{"compound": "corundum-type V2O3", "space_group": "R-3c", "system": "+1% uniaxial strain along [11-20]", "method": "SevenNet-0 (machine-learned potential)", "E_strain [meV per atom]": 0.280, "applied uniaxial stress (σ > 0 for tension) [GPa]": 0.857}
{"compound": "ZrPtAl", "space_group": "P-62m", "system": "uniaxial strain ε = -3% along [1-100]", "method": "CHGNet 0.3.0 (machine-learned potential)", "E_strain [meV per atom]": 2.218, "applied uniaxial stress (σ > 0 for tension) [GPa]": -1.308}
{"compound": "TiMo₄", "space_group": "C2/m", "system": "+2% (010) biaxial strain", "method": "SevenNet-l3i5 (machine-learned potential)", "E_strain [meV per atom]": 7.661, "average of the two in-plane principal stresses (tension taken as positive) [GPa]": 3.775}
{"compound": "TiRuSi", "space_group": "Pnma", "system": "uniaxial strain ε = -1% along [010]", "method": "r²SCAN+D3(BJ)", "E_strain [meV per atom]": 0.575, "applied uniaxial stress (σ > 0 for tension) [GPa]": -1.560}